First-principles data

CsPbInCl6 (P312), (0001)-plane biaxial strain: +1.5%, cell clamped out of plane
functional: HSE06
computed direct band gap: 4.894 eV
E_strain: 1.813 meV atom⁻¹
average in-plane stress (tensile positive): 0.572 GPa

Zn2Pb3S3Se2 (Imm2)
functional: PBEsol
density: 7.306 g/cc
average nearest-neighbor distance: 2.664 Å
unit cell dimension a: 3.910 Å
unit cell dimension b: 5.807 Å
c: 20.15 Å
average distance from the Zn site to its 6 nearest neighbors: 2.725 Å

CH3F2NOS (P-1), -2% isotropic strain within the (100) plane
functional: HSE06+D3
average volume per atom: 11 A^3/atom

CaCuO2 (Cmmm), -3% isotropic strain within the (010) plane
functional: PBEsol
electronic density of states near the Fermi level (within about 0.2 eV): 0.269 states/eV per atom
E_strain: 18.82 meV atom⁻¹
average in-plane stress (tensile positive): -9.192 GPa

alpha-tantalum hemicarbide
functional: GW (G₀W₀@PBE)
remark: doubtful: the k-mesh, or the interpolation on it, may be too coarse
electronic density of states near the Fermi level (within about 0.2 eV): 0.236 states/eV per atom

MgCdPd4Ga2 (P4/mmm)
functional: HSE06
remark: doubtful: it includes the strain energy of another functional's geometry
enthalpy of formation: -0.7 eV atom⁻¹

TaWGe2Si2 (C2/m), external pressure of 2.5 GPa
functional: HSE06
computed E_gap: 0.0 eV

Lu2ScCuO6 (P-1)
functional: revPBE0
absorption edge at α = 10 μm⁻¹: 3.392 eV
optical reflectivity at a wavelength of 589 nm: 15.49 %
refractive index at 589 nm: 2.298
extinction coefficient at 589 nm: 0.000
refractive index at 193 nm: 2.191
extinction coefficient at 193 nm: 0.393

Cr4NiGaS8 (F-43m)
functional: PBEsol
average volume per atom: 16 A^3/atom

FeCo4Pt (F-43m), at the lattice parameters of NbCo4Pt
functional: TM
net magnetization: 1.7 μ_B/atom

Nb3Ag (Pm-3n)
functional: optB88-vdW
average volume per atom: 18 A^3/atom

La4CoNi3O10 (P-1)
functional: HSE06
computed E_gap: 2.8 eV

boron triiodide (P63/m), external pressure of 8 GPa
functional: TASK
electron band mass: 0.80 m₀

Er3PbB (Pm-3m)
functional: PET-OMat-S (machine-learned potential)
remark: without LO-TO splitting
top zone-centre optical mode: 410 cm⁻¹

Mg4ZrAg5 (P4/mmm), -1% isotropic strain within the (110) plane
functional: r²SCAN+rVV10
electronic density of states near the Fermi level (within about 0.2 eV): 0.455 states/eV per atom

In4GaSb2As3 (Cm), -1% isotropic strain within the (100) plane
functional: r2SCAN
average volume per atom: 29 A^3/atom

Sc3SiCP2N (Pm)
functional: r2SCAN
average volume per atom: 16 A^3/atom

Nb2Co3Ag2 (R3m)
functional: MACE-MPA-0 (machine-learned potential)
bulk modulus: 137 GPa

BaCdAsF (P4/nmm)
functional: r2SCAN
remark: without LO-TO splitting
top zone-centre optical mode: 257 cm⁻¹

In5Ga2As7 (R3m)
functional: r2SCAN
Voigt–Reuss–Hill shear modulus: 31.10 GPa
isotropic Young's modulus in the Voigt–Reuss–Hill (VRH) scheme: 79.50 GPa
c11: 105.5 GPa
c12: 38.77 GPa
c13: 32.90 GPa
c33: 117.5 GPa

B2PAs (R3m)
functional: MACE-MPA-0 (machine-learned potential)
average volume per atom: 13 A^3/atom

Cd2HgZnS4 (Pm), -1.5% isotropic strain within the (001) plane
functional: r2SCAN
electron band mass: 0.14 m₀

VCo2Pb (Fm-3m)
functional: HSE12s
remark: doubtful: a label or description may not fit the structure that was computed
c11: 35.42 GPa
c12: 114.0 GPa

SrAu2GeS2Se2 (P21212), P21212 ordering, 54% unlike pairs
functional: HSE06
average volume per atom: 27 A^3/atom